DFT results

| crystal | symmetry | system | functional | remark | result |
|---|---|---|---|---|---|
| Bi$_3$SeCl$_7$ | P3m1 | - | HSE06 | - | calculated energy gap 3.24 eV |
| Sr$_7$W$_{16}$AsO$_{48}$ | P1 | - | r²SCAN+U | - | net magnetization 0.24 Bohr magnetons per atom |
| YPd$_2$Ga (100) surface | Pnma | - | r2SCAN | - | work function 2.89 eV |
| InAsTe3 | Cmc21 | (010) surface | r²SCAN+rVV10 | - | E$_{vac}$ − E$_{VBM}$ 5.29 eV |
| ZrNb$_3$C$_4$ | R$\bar{3}$m | - | r2SCAN | - | volume per atom 11.7 A^3/atom |
| La$_{16}$FePd$_{31}$B$_{32}$C$_{16}$ | I$\bar{4}$2m | - | r2SCAN | - | formation enthalpy -0.57 eV atom⁻¹ |
| Nb$_2$MnCo$_3$ | P6$_3$/mmc | - | r2SCAN | - | volume per atom 13.2 A^3/atom |
| MgCl$_6$ (10$\bar{1}$) surface | C2/m | - | r²SCAN+rVV10 | - | surface energy per unit area 0.22 J m-2 |
| PrRhI | P4/nmm | - | HSE06 | 4f levels left out | calculated energy gap 0.00 eV |
| MgCdSn$_2$As$_4$ | I$\bar{4}$ | temperature: 300, carriers: holes, doping: 19 | strained cells' stresses (r²SCAN+rVV10) | - | longitudinal modulus used as AMSET input 90 GPa |
| Sr6YGa(BO3)6 | R-3 | - | HSE06 | - | formation enthalpy -2.91 eV atom⁻¹ |
| NiAs-type CuSn | - | - | r²SCAN+rVV10 | with most of the surface rearranged | elongation of the equilibrium morphology 1.15; Wulff shape flatness 1; Wulff-averaged surface energy 1.00 J m-2; formation energy of a 5 nm nanoparticle 0.129 eV atom⁻¹; Wulff shape sphericity Ψ 0.95 |